First-principles data

crystal  symmetry  case  theory  MLIP migration barrier of interstitial Cu along the lowest-energy path [eV]
C3 O6 Sc8  P-31m  ion: Cu, by: interstitial, directions: 1  a learned potential (on structures that it relaxed and DFT didn't)  4.06